First-principles data

Q: What does Boltzmann equation in r²SCAN give for ThCoSb in F-43m (temperature: 300)?
A: The directionally averaged lattice thermal conductivity κ<sub>L</sub> at room temperature from the r2SCAN phonon BTE is 4.26 W m-1 K-1, the κ<sub>lat</sub> along the lowest-conductivity axis (T = 300 K, BTE, r²SCAN) is 4.26 W m-1 K-1, the ratio of maximum to minimum directional lattice thermal conductivity at room temperature from the Boltzmann transport equation with the r2SCAN functional is 1.00, the average phonon linewidth-to-frequency ratio at room temperature from the Boltzmann transport equation with r2SCAN is 2.70 % and the proportion of κ<sub>L</sub> due to wave-like phonon tunnelling at room temperature (Boltzmann equation, r2SCAN) is 4.00 %.

Task: estimate the Boltzmann equation in r²SCAN result for silver copper tantalum telluride (AgCu<sub>2</sub>TaTe<sub>4</sub>) in P-42m, tetragonal (temperature: 300).
Answer: directionally averaged lattice thermal conductivity κ<sub>L</sub> at room temperature from the r2SCAN phonon BTE 3.40 W m-1 K-1, κ<sub>lat</sub> along the lowest-conductivity axis (T = 300 K, BTE, r²SCAN) 2.48 W m-1 K-1, ratio of maximum to minimum directional lattice thermal conductivity at room temperature from the Boltzmann transport equation with the r2SCAN functional 1.55, average phonon linewidth-to-frequency ratio at room temperature from the Boltzmann transport equation with r2SCAN 1.56 % and proportion of κ<sub>L</sub> due to wave-like phonon tunnelling at room temperature (Boltzmann equation, r2SCAN) 1.28 %